Computed values

tetragonal lead orthosilicate (Pb2SiO4) (I4/mmm); DFT-HSE06 (remark: without LO-TO splitting); highest phonon wavenumber at q = 0 (without LO–TO splitting) 718 cm⁻¹
Ag4NiAu (P4/mmm); DFT-HSE06 (remark: without LO-TO splitting); highest phonon wavenumber at q = 0 (without LO–TO splitting) 204 cm⁻¹
trigonal K3H2F (P-3m1); DFT-r2SCAN (remark: without LO-TO splitting); highest phonon wavenumber at q = 0 (without LO–TO splitting) 816 cm⁻¹
tetragonal VGeAs (I4mm); DFT-HSE06 (remark: without LO-TO splitting); highest phonon wavenumber at q = 0 (without LO–TO splitting) 273 cm⁻¹